Calculated properties

Formula & Symmetry & Case & Method & Remark & Change in energy per interstitial (if begun instead on the site that a learned potential chose) [eV] \\
\hline
cubic IrAl & Pm$\bar{3}$m & nitrogen atoms inserted at random interstitial positions, 11.8 for every 100 sites of the host lattice, starting from the site picked by a density functional theory search & LDA on PBEsol geometries & the interstitials may not be on their most stable site; many interstitials left their starting site; not fully relaxed & -0.03 \\